Calculated properties

r2SCAN+rVV10 gives tricarbonyl(trimethylenemethane)ruthenium adsorbed on a full inhibitor layer of HCOOH (bound by HCOOH → CHO2* + ½ H2; 7.6 per nm²) on bare Ru(0001) (1.57 nm² cell) a d(C_mol···H_inh), shortest of 2.50 Å, a height of the precursor Ru atom above the topmost heavy atom of the undisturbed layer of 4.0 Å and a net molecular charge in the adsorbed state (Bader partitioning) of 0.00 e.